compound & space group & method & result \\
\hline
Ba3PbF8 & I4/mmm & DFT-r2SCAN & volume 19.1 Å³ per atom \\
NaPbIn2Br6 & R3 & r2SCAN+rVV10 & electron occupation of the 6s subshell per lead atom 2.0; occupied Pb 6s band center relative to the valence band maximum -8.33 eV; electron occupation of the 6p subshell per lead atom 1.3; electron occupation of the 5s subshell per indium atom 1.7; occupied In 5s band center relative to the valence band maximum -3.78 eV; electron occupation of the 5p subshell per indium atom 1.1 \\
NbFeGe & Amm2 & DFT-r2SCAN & net magnetic moment μ 0.00 μ_B/atom \\
PdV2Se6 & C2/m & r2SCAN+rVV10 & ε″ (interband, 0.5 eV) 9.4; ε″ (interband, 0.75 eV) 14; ε″ (interband, 1 eV) 16; ε″ (interband, 1.25 eV) 13; ε″ (interband, 1.5 eV) 13; ε″ (interband, 2 eV) 13 \\